Formula	Symmetry	Theory	Remark	Energy of mixing from SnGe and SnSi in the P-6m2 structure [meV/atom]
monoclinic ordered Sn0.5Si0.125Ge0.375	#8	BEEF-vdW	doubtful: it includes the strain energy of another functional's geometry	5.202
orthorhombic ordered Sn0.5Si0.25Ge0.25	#44	BEEF-vdW	doubtful: it includes the strain energy of another functional's geometry	6.902